First-principles data

| Compound | System | Functional | Remark | Energy of the equally strained parent crystal relative to the unstrained bulk monoclinic (P21/c) phase [meV per cation] |
|---|---|---|---|---|
| a free-standing (011) film of 8 cation layers cut from polar orthorhombic (Pca21) ZrO2 | polar axis c, at -1.5% biaxial strain, bare | r²SCAN on r²SCAN+rVV10 geometries | not checked against measurements | 72.9 |